DFT results

Calculations on orthorhombic SrPbTiSnO6 [Pmm2, no. 25] (-3% biaxial strain in the (001) plane) with DFT-LDA yield an a-axis length of 5.390 Å, a unit-cell edge length b of 5.399 Å, a c of 4.226 Å, a mass per unit volume of 7.525 g/cm3, an average nearest-neighbor distance of 2.017 Å and a d_min(Sr–first shell) of 2.570 Å.
Calculations on tetragonal MoCu [P4/nmm, no. 129] (on the lattice of TiCu) with DFT-LDA yield an average DOS within approximately ±0.2 eV of the Fermi level of 0.681 states/eV per atom and an average Fermi velocity of 3.765 10⁵ m/s.
With PBEsol+D3(BJ), we obtain for InTe [P63/mmc] (-2.4% biaxial strain in the (0001) plane) an elastic strain energy of 8.487 meV per atom and a mean in-plane normal stress in the tension-positive convention of -1.824 GPa.
Calculations on 3C-elemental silver with DFT (PBE) yield a mass per unit volume of 10.05 g/cm3, an average nearest-neighbor distance of 2.932 Å, an a-axis length of 4.147 Å and a ⟨d⟩ from the Ag site to its 12 NNs of 2.932 Å. Measurements on it find a density of 10.5 g/cm³ (bulk) and a = 4.07 Å.
With DFT (PBE), we obtain for hexagonal SrTiRu6Si4 [P6/mmm, no. 191] a calculated VBM–CBM gap of 0.00 eV.
Calculations on tetragonal MnFe3 [P4/mmm, no. 123] (+2% biaxial strain in the (110) plane, other dimensions held) with RPBE yield an average DOS within approximately ±0.2 eV of the Fermi level of 1.148 states/eV per atom, an average Fermi velocity of 2.586 10⁵ m/s, a spin polarisation of the electronic states near the Fermi level of 48.48 %, a largest on-site spin moment of 2.273 Bohr magnetons, an elastic strain energy of 10.04 meV per atom and a mean in-plane normal stress in the tension-positive convention of 7.265 GPa.
With GW (G₀W₀@PBE), we obtain for rock-salt lead(II) telluride [Fm-3m, no. 225] a calculated VBM–CBM gap of 1.09 eV. Experimentally, it has a band gap of 0.31 eV (rock salt, 300 K).
Calculations on monoclinic Sr2InSbN4 [C2/m, no. 12] (-0.75% biaxial strain in the (001) plane) with DFT (PBE) yield an elastic strain energy of 1.211 meV per atom and a mean in-plane normal stress in the tension-positive convention of -1.651 GPa.